Calculated properties

Crystal  Symmetry  System  Functional  Remark  Result
InAlAsSb  #59  (100) face, 7.5 Å film  DFT-PBEsol  doubtful  DOS within ~0.2 eV of EF 0.457 states/eV per atom
PdNb2Te6  #12  -  r2SCAN+D3(BJ)-ATM  -  E_f -0.5 eV/atom